DFT results

r2SCAN run on CaRhGe (space group P4/nmm) finished: density = 5.91 g/cc, cohesion energy = 4.62 eV/atom, Fermi-level density of states = 0.466 per eV per atom
r2SCAN run on Cs2ZnO2 (space group Ibam) finished: density = 5.32 g/cc, decomposition energy (negative if stable) = 33 meV/atom, cohesion energy = 3.10 eV/atom
r2SCAN run on Hg4OF6 (space group P-43m) finished: density = 8.80 g/cc, cohesion energy = 2.16 eV/atom, Fermi-level density of states = 0.013 per eV per atom
r2SCAN+rVV10 run on Na2PbF6 (space group P-31m) finished: density = 4.86 g/cc, decomposition energy (negative if stable) = -36 meV/atom, cohesion energy = 3.79 eV/atom
r2SCAN run on NaMgVO4 (space group Cmcm) finished: density = 3.25 g/cc, decomposition energy (negative if stable) = 6 meV/atom, cohesion energy = 5.35 eV/atom
r2SCAN+rVV10 run on AcTcGe (space group P4/nmm) finished: density = 9.25 g/cc, decomposition energy (negative if stable) = 155 meV/atom, cohesion energy = 5.30 eV/atom, Fermi-level density of states = 0.60 per eV per atom
r2SCAN+rVV10 run on Hf6CBr12 (space group R-3) finished: density = 7.00 g/cc, decomposition energy (negative if stable) = 74 meV/atom, cohesion energy = 4.87 eV/atom
r2SCAN+rVV10 run on Ga2Al3Ge3Te4 (space group P-3m1) finished: density = 4.69 g/cc, cohesion energy = 3.58 eV/atom, Fermi-level density of states = 0.08 per eV per atom
PBE run on PtPb4 (space group P4/nbm) finished: density = 11.94 g/cc, decomposition energy (negative if stable) = -23 meV/atom, cohesion energy = 3.58 eV/atom, Fermi-level density of states = 0.55 per eV per atom
r2SCAN run on ScNiP (space group Pnma) finished: density = 5.39 g/cc, cohesion energy = 5.30 eV/atom, Fermi-level density of states = 0.05 per eV per atom
optB86b-vdW run on CsCd (space group R-3m) finished: density = 3.78 g/cc, Fermi-level density of states = 0.70 per eV per atom
PBEsol run on Pt3Cu2Ga (space group P63/mcm) finished: density = 15.68 g/cc, Fermi-level density of states = 0.56 per eV per atom
r2SCAN run on TlBi(PO4)2 (space group I-4m2) finished: density = 6.63 g/cc, decomposition energy (negative if stable) = 50 meV/atom, cohesion energy = 4.70 eV/atom
PBE run on BaHfSe3 (space group P63/mmc) finished: density = 6.36 g/cc, cohesion energy = 4.85 eV/atom, Fermi-level density of states = 0.04 per eV per atom
PBE run on CsBa2Au5Sn (space group P3m1) finished: density = 8.62 g/cc, decomposition energy (negative if stable) = 46 meV/atom, cohesion energy = 3.13 eV/atom, Fermi-level density of states = 0.47 per eV per atom
r2SCAN run on Ti4NbGe3 (space group P-31m) finished: density = 6.38 g/cc, decomposition energy (negative if stable) = 4 meV/atom, cohesion energy = 5.31 eV/atom, Fermi-level density of states = 0.62 per eV per atom
PBE run on CsIrSn (space group P4/nmm) finished: density = 7.15 g/cc, decomposition energy (negative if stable) = 131 meV/atom, cohesion energy = 3.83 eV/atom, Fermi-level density of states = 0.21 per eV per atom
r2SCAN run on CuSe (space group R-3m) finished: density = 5.77 g/cc, decomposition energy (negative if stable) = 89 meV/atom, cohesion energy = 3.31 eV/atom, Fermi-level density of states = 0.83 per eV per atom [experimental value: CuSe (P63/mmc): density = 5.99 g/cm³ (298 K), cohesive energy = 603 kJ/mol, or 3.12 eV per atom (heats of formation)]
r2SCAN run on MgHg2 (space group I4/mmm) finished: density = 10.86 g/cc, decomposition energy (negative if stable) = 16 meV/atom, cohesion energy = 1.01 eV/atom, Fermi-level density of states = 0.25 per eV per atom
r2SCAN run on BaCo2Ge2 (space group I4/mmm) finished: density = 6.79 g/cc, Fermi-level density of states = 0.30 per eV per atom
r2SCAN run on cubic RbCaF3 finished: density = 3.44 g/cc, cohesion energy = 4.81 eV/atom [experimental value: density = 3.429 g/cm³ (cubic perovskite, 298 K, X-ray density)]
PBE run on RuIn2 (space group Fm-3m) finished: density = 8.42 g/cc, decomposition energy (negative if stable) = 253 meV/atom, cohesion energy = 3.67 eV/atom, Fermi-level density of states = 0.56 per eV per atom
optB86b-vdW run on KAs4O6Cl (space group P6/mmm) finished: density = 3.68 g/cc, decomposition energy (negative if stable) = -14 meV/atom
r2SCAN run on Al2O2Te (space group Cmmm) finished: density = 2.85 g/cc, decomposition energy (negative if stable) = 526 meV/atom, cohesion energy = 4.89 eV/atom